Computed values

1. a rearranged form of bare C54-TiSi2(001), after adsorbing 15.3 Cl per nm², 1.57 nm² cell: RPBE//r2SCAN+rVV10 (remark: a rebuilt layer, which a real surface needn't reach) work function Φ 5.48 eV, change in work function from the unmodified surface 1.18 eV
2. pseudomorphic Al overlayer on clean cubic TaN(100), 3 monolayers: r2SCAN+rVV10 (remark: includes a change of the substrate itself; a form with a torn or sheared substrate is lower; a soft, vacancy-free slab, unlike the real crystal; the slab's layers can slide, which moves energies by 0.2 eV) work function Φ 4.06 eV, shortest bond from the contact layer to a substrate N atom 2.16 Å, Bader charge q per atom, first atomic layer 0.82 e, magnitude of the topmost atomic layer's Hirshfeld magnetic moment per atom (spin only) 0.00 μB
3. an adlayer of acac on Al/Co-terminated CoAl(110), 0.91 nm² cell, acac: acetylacetonate: rev-vdW-DF2 (remark: the surface itself rearranges) work function Φ at 3.3 nm⁻² 3.04 eV, mean Bader charge per adsorbate at 3.3 per nm² -1.69 e
4. N(CH$_{3}$)$_{2}$ adsorbate layer on Si-terminated PtSi(011), indexed with b < a < c, 1.58 nm² cell: rev-vdW-DF2 work function Φ at 5.1 nm⁻² 3.54 eV, mean Bader charge per adsorbate at 5.1 per nm² -0.73 e
5. Rh in Fm-3m, #225, free-standing (100) nanofilm (thickness 2.28 nm), 12 atomic layers: DFT-r2SCAN (remark: this method missed its lab check on elements' work functions) work function 5.08 eV
6. Ir grown pseudomorphically on monolayer MoS$_{2}$, 3 monolayers: r2SCAN+rVV10 work function Φ 4.97 eV, shortest bond from the contact layer to a substrate S atom 2.27 Å, Bader charge q per atom, first atomic layer 0.02 e, magnitude of the topmost atomic layer's Hirshfeld magnetic moment per atom (spin only) 1.07 μB, d-band center (ε$_{d}$) of the topmost layer relative to E$_{F}$ -1.88 eV
7. RuAl (110) surface, bare before adsorption, with 8.0 × 10¹⁴ O atoms/cm² adsorbed, 1.00 nm² cell: RPBE//r2SCAN+rVV10 (remark: a rebuilt layer, which a real surface needn't reach; r2SCAN+rVV10 missed its lab check on level shifts; r2SCAN+rVV10's magnetism here may be an artefact) work function Φ 4.74 eV, change in work function from the unmodified surface 0.16 eV
8. layer of adsorbed acetylacetonate ligands on the Al/Ir-terminated IrAl(110) surface, 1.02 nm² cell, acac: acetylacetonate: rev-vdW-DF2 work function Φ at 1.0 nm⁻² 4.31 eV, mean Bader charge per adsorbate at 1.0 per nm² -1.30 e, work function Φ at 2.0 nm⁻² 4.37 eV, mean Bader charge per adsorbate at 2.0 per nm² -1.77 e, work function Φ at 4.9 nm⁻² 4.02 eV, mean Bader charge per adsorbate at 4.9 per nm² -0.90 e
9. coherent epitaxial Au film on Pd(111), 3 monolayers: r2SCAN+rVV10 (remark: the slab's magnetism may be an artefact) work function Φ 5.46 eV, shortest bond from the contact layer to a substrate Pd atom 2.84 Å, Bader charge q per atom, first atomic layer -0.02 e, magnitude of the topmost atomic layer's Hirshfeld magnetic moment per atom (spin only) 0.00 μB, d-band center (ε$_{d}$) of the topmost layer relative to E$_{F}$ -3.76 eV
10. O adatom overlayer on Si-terminated WSi$_{2}$(112) (tetragonal phase), 1.24 nm² cell: rev-vdW-DF2 (remark: the surface itself rearranges; may be far too high, as forms that rebuild the surface were set aside) work function Φ at 16.1 nm⁻² 6.36 eV, mean Bader charge per adsorbate at 16.1 per nm² -1.56 e
11. pseudomorphic Zr on bare TaC(100), 3 monolayers: r2SCAN+rVV10 work function Φ 4.06 eV, shortest bond from the contact layer to a substrate C atom 2.30 Å, Bader charge q per atom, first atomic layer 0.52 e, magnitude of the topmost atomic layer's Hirshfeld magnetic moment per atom (spin only) 0.52 μB, d-band center (ε$_{d}$) of the topmost layer relative to E$_{F}$ 1.45 eV
12. pristine TiN(100), inhibitor layer of butyltrihydroxysilane (bound by Si(nBu)(OH)3 → SiC4H11O3* + ½ H2), 1.78 nm² cell, 0.6 molecules per nm²: r2SCAN+rVV10 (remark: its electronic state is in doubt) work function Φ 2.88 eV